When the reaction O-H* + AlH3(NMe3) → O-AlH2(NMe3)* + H2 (AlH3(NMe3) = trihydrido(trimethylamine)aluminium) on a-SiO2 (4.1 OH/nm²) (at a gas pressure of 10 Pa, in a 1.45 nm² simulation cell) is calculated with transition-state theory on r2SCAN+rVV10 (remark: not checked against measurements; one patch of a glass that a learned potential made; the slab has a lower form), the log10 of the pre-exponential factor for product desorption in s⁻¹ at 250 °C is 12.5 and the log10(k_des/s⁻¹) of the gaseous product at 250 °C is 12.7.
We ran transition-state theory on r2SCAN+rVV10 on the reaction Ge-H* + B2H6 → Ge-B2H5* + H2 on hydrogen-passivated Si0.5Ge0.5(100)-(2×1) surface with a single H on every dimer atom (at a gas pressure of 10 Pa, in a 1.22 nm² simulation cell) (remark: not checked against measurements; one random arrangement of the alloy; other bonds change too) and found that its log10 of the pre-exponential factor for product desorption in s⁻¹ at 250 °C is 11.7 and its log10(k_des/s⁻¹) of the gaseous product at 250 °C is 12.3.
When the reaction [C6H5N]H* + Hf(NEtMe)4 → [C6H5N]Hf(NEtMe)3* + HNEtMe (Hf(NEtMe)4 = tetrakis(ethylmethylamido)hafnium) at a full inhibitor layer of aniline (bound by aniline → C6H6N* + ½ H2; 1.9 per nm²) on Ru (0001), bare (at a gas pressure of 10 Pa, in a 1.57 nm² simulation cell) is calculated with transition-state theory on r2SCAN+rVV10 (remark: not checked against measurements; with estimated vibrations), the log10 of the pre-exponential factor for product desorption in s⁻¹ at 250 °C is 20.3.